RPBE on rescaled r²SCAN geometries run on CoSi (cobalt monosilicide) in P2_13, freestanding 1.27 nm (111) film, asymmetric slab of 20 atomic layers, Co-terminated top surface cut 0.71 Å above the next Si layer, T = 300 K, transport along [1-21] (remark: not checked against measurements; functionals differ widely on its moments) finished: ballistic conductance per width (Fermi level shifted by -0.2 eV) = 2.51 G₀/nm, ballistic conductance per width (Fermi level shifted by -0.1 eV) = 2.17 G₀/nm, ballistic conductance per width (Fermi level shifted by +0.1 eV) = 3.40 G₀/nm, ballistic conductance per width (Fermi level shifted by +0.2 eV) = 2.74 G₀/nm
GGA-PBEsol run on TiO2 (rutile, 8 f.u.) with Be-for-Ti substitution (×1) and interstitial Be (×1), lowest-energy ordering found, stress-free lattice, symmetry P1, ideal rutile axes chosen so that a ≤ b, single domain, mechanically clamped response at 0 K (remark: the same calculation in r2SCAN+rVV10 missed its lab check; the rutile cell is partly reconstructed; a very soft mode makes the permittivity uncertain along one axis; the cell is polar, so this may be a frozen ferroelectric's response; undoped rutile TiO2 comes out much too soft) finished: lowest principal static permittivity = 65.0, middle principal static permittivity = 79.2, highest principal static permittivity = 338
B2GP-PLYP-D3(BJ)//ωB97X-D3(BJ) run on the gas-phase dissociative ionization e⁻ + SiBr(OMe)3 → SiBr(OMe)2 + OCH3⁺ (rearranged) + 2 e⁻ (remark: not checked against measurements) finished: thermochemical threshold energy at 0 K = 12.34 eV
LC-ωPBE-D3(BJ)/SMD//B3LYP-D4 run on the aqueous oxidation of the Si-Ge bond of SiH2F-GeH3 (a cluster model of SiGe) by peracetic acid, 3 further explicit waters, etchant at 1 mol/L, multistep oxidation (remark: this method missed its lab check; in ωB97M-V/SMD it lies below a neighboring minimum, so is no barrier from that side) finished: Gibbs energy of the first transition state relative to the separated reactants (Si-O forms and H transfer, 25 °C) = 33.4 kJ/mol
r²SCAN molecular dynamics run on bare Pt(111), one impact of a neutral 6.8 eV Xe atom, incident at 30° from the normal, on a line that passes 1.73 Å from Pt at the top and 1.21 Å from Pt at the top, slab at 0 K, depths below the host's highest atom, negative above it (remark: one trajectory, not a mean) finished: kinetic energy of the slab (at 383.4 fs) = 2.28 eV
GGA-PBEsol run on polar Pca2₁ phase of HfO2 with 3.12 cat.% Mg and compensating vacancies on 1.56% of O sites, (001) epitaxial film, biaxial strain of -2%, alloy modelled by one Hf31MgO63 SQS, spatially uniform switching by oxygen transit through the metal planes, via Pbcm (remark: the same calculation in r2SCAN+rVV10 missed its lab check; real films switch at far lower fields) finished: intrinsic coercive field from the path's steepest slope (forward) = 20.2 MV/cm, intrinsic coercive field from the path's steepest slope (backward) = 21.3 MV/cm
harmonic transition-state theory on r²SCAN+rVV10//rev-vdW-DF2 run on *NO → *N + *O on Mo(110), O precoverage 10.7 atoms/nm², simulation cell of 1.12 nm² in the surface plane (remark: the same calculation in rev-vdW-DF2 missed its lab check on clean surfaces' barriers; the layer rearranges into a higher form than its reference, and a lower one may exist; the layer has a lower arrangement that the search missed; the barrier may be too high, as the path starts above the reactants' lowest state; no saddle was found on the path) finished: log10 of the forward rate constant in s⁻¹ (200 °C) = 8.5, log10 of the forward rate constant in s⁻¹ (300 °C) = 9.4, log10 of the forward rate constant in s⁻¹ (400 °C) = 10.0, log10 of the backward rate constant in s⁻¹ (300 °C, per site at unit coverages) = -20.3
ωB97X-D3(BJ) run on gaseous Nb(SiClF2)Cl4 finished: dipole moment = 1.82 D
scalar-relativistic r²SCAN run on pair of neutral Ag and Pb atoms in vacuum, lowest electronic state found, interaction energy divided by the bare nuclear Coulomb repulsion (remark: not checked against measurements; lacks spin-orbit coupling, which matters here) finished: screening function (1.2 Å apart) = 0.00302, screening function (1.3 Å apart) = 0.00212, screening function (1.4 Å apart) = 0.00147, screening function (1.5 Å apart) = 0.00101, screening function (1.6 Å apart) = 0.000687, screening function (1.8 Å apart) = 0.000288
ωB97X-D3(BJ) run on the gas-phase reaction Hf(CH3O)3Cp + Si(OH)2(OSiH3)2 → Hf(OSi(OH)(OSiH3)2)(CH3O)3 + CpH, second reactant: a molecular model of a geminal silanol; surface modeled: silica finished: activation entropy at 298 K and 1 bar (from separated reactants, singlet path) = -242.4 J/(mol K), zero-point contribution to the activation enthalpy (from separated reactants, singlet path) = -5.8 kJ/mol
r²SCAN+rVV10 run on Ba-doped monoclinic Hf0.5Zr0.5O2 (P21/c) with Ba on 6.25% of cation sites and charge-compensating vacancies on 3.12% of O sites, εxx = εyy = +2% referred to the polar phase's (001) plane, this phase's own lowest-energy orientation, one SQS realization, Hf15Zr15Ba2O62 finished: mean Born effective charge of Ba = 2.89 e, mean Born effective charge of Hf = 5.16 e, mean Born effective charge of Zr = 5.21 e, mean Born effective charge of O = -2.60 e
HISS run on beta-silicon nitride, Sb-on-N substitution, N sublattice position coordinated by 3 Si atoms, mean separation 1.74 Å, total spin magnetization 1 μB (charge state +1), 0 μB (charge state 0) (remark: it has rearranged away from the named sites; one charge is never the lowest (negative U); this method missed its lab check) finished: transition level above valence band (+1/0) = 2.20 eV, transition level below conduction band (+1/0) = 4.42 eV
r²SCAN on r²SCAN+rVV10 geometries run on (10-10)-cut slab of B4 (wurtzite, P63mc) ZnO with 6 cationic layers and vacuum on both sides, peroxo groups on both faces, from 1 extra O on each per 34 Å², 2×1 cell (remark: not checked against measurements) finished: surface energy (mean of both faces, relative to the crystal and free O2 at 0 K) = 1.61 J/m2, energy relative to the bulk wurtzite (P63mc) phase and free O2 at 0 K = 280.9 meV per cation, energy change from the bare film (per O added as a peroxide, taking up O2, negative if favorable) = 1.028 eV, magnitude of the difference between its faces' vacuum levels = 0.00 eV
PBE0-D3(BJ) on r²SCAN+rVV10 geometries run on amorphous SiO2 network averaging 1/6 OH group per Si atom (model stoichiometry Si36O75H6), reaction Si-O + H2 → Si-H + H-O of one molecule with one Si-O bond, one site chosen for a low-lying TS, d(Si–O) = 1.63 Å, ∠Si–O–Si = 138°, 4 O on the attacked Si, 2 Si on the leaving O (remark: not checked against measurements; the glass is a bond-switching model) finished: energy of the molecule beside the bond before it reacts (relative to the free gas and the empty glass) = -0.13 eV
RPBE//r²SCAN+rVV10 run on a-ZrF4, reaction ZrCl3* + F* + SiCl4(g) → ZrCl4* + SiFCl3(g) at a top Zr atom (originally bonded to 6 F), lateral cell area of 1.39 nm² (remark: not checked against measurements; a state may be metastable; one site of one small amorphous model) finished: reaction energy of the ligand's uptake = 0.42 eV
HSE06-D3(BJ)//r²SCAN+rVV10 run on otherwise clean 1 ML Ge/Si(001)-(2×1), reaction Ge2H5* → GeH2* + GeH3* (decomposition of an adsorbed fragment; the group's GeH3 moves to a surface Ge atom that is three or more bonds from its site, and its Ge atom bonds to a surface Ge atom that is bonded to its site) at the two atoms of one dimer (Ge-Ge2H5 and Ge-H), 2.36 nm² slab cell (remark: r2SCAN+rVV10 missed its lab check on barriers; a lower path may exist; other bonds change too) finished: activation barrier = 2.37 eV, reverse barrier (from an intermediate) = 3.16 eV
r²SCAN-D4//ωB97X-D3(BJ) run on gas-phase ion-pair formation e⁻ + Ru(EtCp)Me(CO)2 → Ru(EtCp)Me(CO)⁻ + CO⁺ + e⁻ (remark: not checked against measurements) finished: thermochemical threshold energy at 0 K = 14.80 eV
ωB97X-D3(BJ) run on gaseous VBr2, name: vanadium dibromide finished: harmonic wavenumber (mode 1 of 4 in ascending order) = 34 cm-1, harmonic wavenumber (mode 2 of 4 in ascending order) = 35 cm-1, harmonic wavenumber (mode 3 of 4 in ascending order) = 209 cm-1, harmonic wavenumber (mode 4 of 4 in ascending order) = 403 cm-1
r²SCAN run on a-In–Ga–Zn–O with cation ratio In:Ga:Zn = 1:2:1, O atom (neighbours Ga at 1.89 Å (which has 4 O), Ga at 1.89 Å (4 O), Ga at 1.98 Å (5 O)), sample 3, generated by quenching, no defect introduced (remark: not checked against measurements; a learned potential made the glass) finished: initial-state O 1s binding-energy shift (relative to its element's mean in the defect-free film) = 0.33 eV
r²SCAN+rVV10 run on polar Pca2₁ phase of Hf0.5Zr0.5O2 with 3.12 cat.% Mg and compensating vacancies on 1.56% of O sites, (111)-oriented film at -1% epitaxial strain, biaxial, one Zr16Hf15MgO63 special quasirandom structure, uniform switching through the t-phase (remark: this method missed its lab check; real films switch at far lower fields) finished: intrinsic coercive field from the path's steepest slope (forward) = 11.4 MV/cm, intrinsic coercive field from the path's steepest slope (backward) = 10.5 MV/cm
r²SCAN+rVV10 run on 4H-SiC(0001) with 1 ML of H (one atop each surface Si), MoO2Cl2 adsorbed, lateral cell area: 0.98 nm² (remark: on the hexagonally stacked one of this polytype's two terraces) finished: shortest distance from the molecule's Mo to the surface's H = 3.11 Å, net Bader charge of the adsorbed molecule = -0.02 e
PBEsol ΔSCF on HSE06 geometries run on Si4O5N2 on Si(001), Si atom (bonded to 1 F at 1.64 Å and 3 Si at 2.32 to 2.37 Å; bonded to the added F; 1.0 Å into the Si from the interface) at a Si dangling bond (backed by three Si, a centre of the Pb family) with added F (charge 0; 0.9 Å into the Si from the interface) in a stack (remark: atoms' shifts narrowly missed their lab check; one small model of the interface; the frozen core made Si's shifts 12% too large in test molecules) finished: core-level Si 2p binding-energy shift (relative to the same atom without the defect) = 1.01 eV, initial-state part of the Si 2p shift (relative to the same atom without the defect) = 0.89 eV, final-state (screening) part of the Si 2p shift (relative to the same atom without the defect) = 0.12 eV
HSE06 on r²SCAN geometries run on a-In–Ga–Zn–O with cation ratio In:Ga:Zn = 2:1:3, O atom (neighbours Zn at 1.96 Å (which has 3 O), Zn at 1.97 Å (4 O), In at 2.20 Å (4 O); 2.6 Å from the defect) at an O vacancy (charge +1; the missing O was bonded to 1 In and 2 Zn; nearest metals Zn at 1.6 Å, In at 2.0 Å, Zn at 2.5 Å, Zn at 3.3 Å and Zn at 3.4 Å) (remark: not checked against measurements; a learned potential made the glass; the structure isn't a minimum in HSE06; it may ionize in a larger cell; this form is never the stable one in HSE06) finished: isotropic ¹⁷O hyperfine coupling = -123 MHz, principal ¹⁷O hyperfine value (smallest in size) = -99.0 MHz, principal ¹⁷O hyperfine value (middle in size) = -100 MHz, principal ¹⁷O hyperfine value (largest in size) = -168 MHz
r²SCAN run on V_O + H near the interface of a-HfO2 on a-InGa3Zn2O8, 1.4 angstroms inside the InGa3Zn2O8 (amorphous) from interface 1 (remark: one site in one model; includes a wider rearrangement of the stack; a lower structure may be missing; the passivant doesn't stay bonded at the defect; its depth differs with its charge; not checked against measurements) finished: binding energy (positive if bound) relative to a free H atom (Fermi level at the VBM of amorphous InGa3Zn2O8) = 4.55 eV, binding energy (positive if bound) relative to a free H atom (Fermi level at mid-gap of amorphous InGa3Zn2O8) = 3.70 eV, binding energy (positive if bound) relative to a free H atom (Fermi level at the CBM of amorphous InGa3Zn2O8) = 2.84 eV